Simulation summary

Calculations on Al in a void on the film side of the a-Mo0.33Si0.67/Si interface (sample 3, site 2, coordinated by 1 Mo and 5 Si) with a tunnelling model on HSE06 + spin-orbit coupling yield a log₁₀(ρc in Ω·cm²) of -8.96.
Calculations on a Σ = 19 (331) iridium grain boundary with a substitutional chlorine solute on the expanded site with DFT (r2SCAN) yield an excess volume per unit area of 1.38 Å and a specific resistance AR of 0.754 fΩ m².
Calculations on a Σ5(210) grain boundary in Mo with its roomy atom taken out and its tight atom taken out with LDA (VASP, on a learned potential's structure, relaxed ang: 4) yield a segregation energy per defect of -2.87 eV and a grain boundary energy (GBE) of 2.139 J/m^2.
With the mean of r2SCAN and BEEF-vdW, we obtain for oxygen on a monolayer of Ru on Re(0001), after 1.5 L of O2 at 200 K (remark: a saddle wasn't confirmed) an E_ads of the last O atoms of -2.24 eV and an integral adsorption energy per O atom of -2.52 eV.
Calculations on a Σ13(320) grain boundary in Cu with vacancies at both the loose site and the tight site in a 2-fold supercell with DFT (r2SCAN) yield a segregation energy per defect of -1.14 eV, a grain boundary energy (GBE) of 0.876 J/m^2, an excess volume per unit area of 0.280 Å and a specific resistance AR of 0.123 fΩ m².
With r2SCAN (VASP, on a learned potential's structure, cutoff ev: 450, mesh ang: 32), we obtain for a Σ9(221) grain boundary in Cu with O in hole 1 a segregation energy per defect of -0.93 eV.
Calculations on boron diffusing in charge state +1 via the 139° Si³⁺–O–Si³⁺ linkage at site 21 of Si(110)/SiO2 interface model E with HSE06 (CP2K, on relaxed structures, arrangements: 3, test path: True) yield a migration barrier height ΔEm of 1.23 eV.
With r2SCAN (our DFT code, on a learned potential's structure), we obtain for a (31-40) grain boundary in Ru, second form, with C for its roomy atom a specific resistance AR of 1.009 fΩ m².